According to r2SCAN+rVV10, one Ta atom on a free-standing octahedral (1T) ZrS2 monolayer missing one S atom from its upper face (at the saddle point for penetration through the sheet) has a deformation energy of the sheet of 3.83 eV.
At the LAK level, O substituting for N in a stack of orthorhombic Hf0.5Zr0.5O2 sandwiched between TiN(111) electrodes (electrode site coordinated to 6 Ti, 1.2 Å in from interface 1, density per area 6.3×10¹³ cm⁻²) (remark: one site in one model; the oxide holds a little charge at the Fermi level; only its sign was checked against measurements) shows a shift of the electron barrier (positive if the effective work function rises) of 0.01 eV.
At the PBE0-D3(BJ)//ωB97X-D3(BJ) level, gaseous VO(OH) (name: hydroxooxovanadium) (remark: not checked against measurements) shows a vertical ionization energy of 8.77 eV, an adiabatic ionization energy of 8.12 eV, a vertical electron affinity of 1.20 eV, an adiabatic electron affinity of 1.35 eV and an anion vertical detachment energy of 1.45 eV.
According to ωB97M-V//PBE0-D3(BJ), the gas-phase reaction Rh(acac)3 + H2O → Rh(OH)(acac)2 + Hacac (acac: acetylacetonato) (remark: not checked against measurements; the saddle lies below the separated products; a lower saddle may have been missed; the barrier from the reactants' complex may be much higher) has an activation enthalpy at 298 K (one step, from separated reactants) of 100.7 kJ/mol, a Gibbs energy of activation at 298 K and 1 bar (one step, from separated reactants) of 141 kJ/mol, a Gibbs energy of activation at 500 K and 1 bar (one step, from separated reactants) of 169 kJ/mol and a Gibbs energy of activation at 700 K and 1 bar (one step, from separated reactants) of 197 kJ/mol.